First-principles data

PBEsol run on HfSi8Ti3 (C222) finished: density of states N(E) averaged over approximately E_F ± 0.4 eV = 0.360 states/eV per atom
r2SCAN+rVV10 run on CN2NbW2 (P3m1) finished: density of states N(E) averaged over approximately E_F ± 0.4 eV = 0.279 states/eV per atom
LDA run on AsCdPSn (R3m), neutral cadmium vacancy, 28-atom supercell finished: density of states N(E) averaged over approximately E_F ± 0.4 eV = 0.293 states/eV per atom
PBEsol run on Hf3ZrN4 (P4/mmm), C substituting for N (next to 2 Hf and 4 Zr), 1 in 16 finished: density of states N(E) averaged over approximately E_F ± 0.4 eV = 0.294 states/eV per atom